Simulation summary

When Li6O2(O2) [C2/m] (temperature: 300) is calculated with r2SCAN meta-GGA, the r2SCAN Boltzmann-transport lattice thermal conductivity κ_l along the best-conducting direction at 300 K is 8.09 W/(m·K), the direction-averaged phonon thermal conductivity of the isotopically pure crystal at 300 K from the Boltzmann transport equation with r2SCAN is 6.83 W/(m·K), the 4ph scattering rate Γ_4ph normalised by the total rate for heat-carrying modes at 300 K (BTE with r2SCAN force constants) is 12 % and the phonon mean free path at which the normalized cumulative κ_L reaches 0.5 (BTE with r2SCAN, T = 300 K) is 9.5 nm.
When LiAlCl4 [Pmn21] is calculated with time-dependent LDA, the TDDFT principal electron energy-loss peak position is 19.3 eV.
When LiTiNiIn [F-43m] is calculated with r2SCAN meta-GGA, the ε_inf is 24.38, the min ω_opt(Γ) is 192 cm⁻¹ and the wavenumber of the highest vibrational mode at the Brillouin zone center with TO–LO splitting is 445 cm⁻¹.
We ran r2SCAN+rVV10 on Bi3Se4Br [C2/m] and found that its density ρ is 7.37 g/cm3, its energy above the lowest-energy combination of other phases is 4 meV per atom and its crystal binding energy relative to isolated atoms is 3.00 eV atom⁻¹.
We ran r2SCAN+rVV10 on Na₂Mo₂O₇ [Cmce] and found that its atomic volume is 14 Å³/atom.
When NaPbP [P6₃mc] is calculated with r2SCAN meta-GGA, the ε_inf is 10.30, the lowest optical phonon frequency is 26 cm⁻¹, the wavenumber of the highest vibrational mode at the Brillouin zone center with TO–LO splitting is 288 cm⁻¹ and the vibrational frequency of sodium moving in phase with its own copies is 137 cm⁻¹.
When Na₄HfMo₄O₁₆ [I4₁/a] is calculated with r2SCAN meta-GGA, the ΔH_f is -2.4 eV atom⁻¹.
When YAlAc₂O₆ [Fm3̄m] is calculated with r2SCAN meta-GGA (remark: without LO-TO splitting), the highest phonon wavenumber at q = 0 (without LO–TO splitting) is 774 cm⁻¹.